Simulation summary

r2SCAN+rVV10 gives ZnHgGeTe₄ in I4̄ a theoretical density of 6.46 g/cm³ and an atomisation energy per atom of 2.56 eV atom⁻¹.

r²SCAN gives TlLa₃H in Pm3̄m a theoretical density of 7.64 g/cm³, an E_compound − E_competing phases of 72 meV atom⁻¹, an atomisation energy per atom of 3.65 eV atom⁻¹ and an electronic density of states at the Fermi level N(EF) of 0.71 per eV per atom.

r²SCAN gives As₈O₁₁ in P1 a theoretical density of 4.05 g/cm³, an E_compound − E_competing phases of 55 meV atom⁻¹ and an atomisation energy per atom of 4.02 eV atom⁻¹.

r²SCAN gives Fr₂PoO₃ in P2₁/c a theoretical density of 7.20 g/cm³ and an E_compound − E_competing phases of -86 meV atom⁻¹.

r²SCAN predicts that Cu₂SrNaP₂ in Pnnm has a theoretical density of 4.19 g/cm³, an E_compound − E_competing phases of 10 meV atom⁻¹, an atomisation energy per atom of 3.58 eV atom⁻¹ and an electronic density of states at the Fermi level N(EF) of 0.20 per eV per atom.

r2SCAN+rVV10 gives Ba₄N₂IBr in R3̄m a theoretical density of 5.42 g/cm³, an E_compound − E_competing phases of 1 meV atom⁻¹ and an atomisation energy per atom of 4.08 eV atom⁻¹.

Experimentally, GeS2 (orthorhombic, Fdd2) has a density of 2.94 g/cm³ (single crystal). Experimentally, GeS2 (phase not stated) has a cohesive energy of 3.63 eV per atom (heats of formation). r²SCAN gives GeS₂ in Pbam a theoretical density of 3.09 g/cm³, an E_compound − E_competing phases of 42 meV atom⁻¹ and an atomisation energy per atom of 3.62 eV atom⁻¹.

r²SCAN predicts that TiScN₂ in I4₁/amd has a theoretical density of 4.86 g/cm³, an E_compound − E_competing phases of 26 meV atom⁻¹, an atomisation energy per atom of 6.61 eV atom⁻¹ and an electronic density of states at the Fermi level N(EF) of 0.33 per eV per atom.

GGA-PBEsol predicts that La₂CI in P6₃/mmc has a theoretical density of 6.66 g/cm³ and an electronic density of states at the Fermi level N(EF) of 0.51 per eV per atom.

r²SCAN predicts that GaTc₂Zr in Fm3̄m has a theoretical density of 9.34 g/cm³, an E_compound − E_competing phases of 239 meV atom⁻¹ and an electronic density of states at the Fermi level N(EF) of 1.08 per eV per atom.

r²SCAN predicts that Lu₂Ge₂O₇ in P4₁2₁2 has a theoretical density of 7.29 g/cm³, an E_compound − E_competing phases of 18 meV atom⁻¹ and an atomisation energy per atom of 6.12 eV atom⁻¹.

r2SCAN+rVV10 predicts that SnGeTe₂ in R3m has a theoretical density of 6.27 g/cm³, an E_compound − E_competing phases of 28 meV atom⁻¹ and an atomisation energy per atom of 3.28 eV atom⁻¹.

r²SCAN predicts that Ir₂RhMg in Imm2 has a theoretical density of 14.87 g/cm³, an E_compound − E_competing phases of -10 meV atom⁻¹, an atomisation energy per atom of 5.64 eV atom⁻¹ and an electronic density of states at the Fermi level N(EF) of 0.47 per eV per atom.

r²SCAN gives Na3Li9As4 in Pm-3m a theoretical density of 2.83 g/cm³, an E_compound − E_competing phases of 28 meV atom⁻¹ and an atomisation energy per atom of 2.53 eV atom⁻¹.

r2SCAN+rVV10 predicts that TlGe₃AsSe₅ in P1 has a theoretical density of 5.55 g/cm³, an E_compound − E_competing phases of 44 meV atom⁻¹ and an atomisation energy per atom of 3.38 eV atom⁻¹.

r2SCAN+rVV10 predicts that LaMgAsI2 in P2/m has a theoretical density of 4.85 g/cm³, an E_compound − E_competing phases of 82 meV atom⁻¹ and an atomisation energy per atom of 3.79 eV atom⁻¹.

GGA-PBEsol predicts that Sn₂IrLi in Fm3̄m has a theoretical density of 10.48 g/cm³ and an electronic density of states at the Fermi level N(EF) of 0.34 per eV per atom.

In experiments on Co2P (C23, Pnma), the density is 7.5 g/cm³. r²SCAN gives Co₂P in Fm3̄m a theoretical density of 7.43 g/cm³, an E_compound − E_competing phases of -96 meV atom⁻¹, an atomisation energy per atom of 4.73 eV atom⁻¹ and an electronic density of states at the Fermi level N(EF) of 0.44 per eV per atom.

r2SCAN+rVV10 predicts that ZrRa₂Se₄ in Pbam has a theoretical density of 6.25 g/cm³, an E_compound − E_competing phases of 94 meV atom⁻¹ and an atomisation energy per atom of 4.81 eV atom⁻¹.

r2SCAN+rVV10 gives AuI₂Cl in C2/m a theoretical density of 5.63 g/cm³ and an atomisation energy per atom of 2.13 eV atom⁻¹.

GGA-PBEsol gives ScRbP₂O₇ in R3m a theoretical density of 3.05 g/cm³.

GGA-PBEsol predicts that half-Heusler MgLiSb in F4̄3m has a theoretical density of 3.53 g/cm³.

r²SCAN predicts that Y₃CSb in Pm3̄m has a theoretical density of 5.76 g/cm³, an E_compound − E_competing phases of 51 meV atom⁻¹, an atomisation energy per atom of 5.28 eV atom⁻¹ and an electronic density of states at the Fermi level N(EF) of 0.55 per eV per atom.

r²SCAN gives Na₂ZnSe₂O₆ in R3̄ a theoretical density of 4.30 g/cm³, an E_compound − E_competing phases of 27 meV atom⁻¹ and an atomisation energy per atom of 3.72 eV atom⁻¹.